crystal	space group	functional	electron effective mass m* [m0]
Sr2TiPbO6	R-3	HLE17	0.49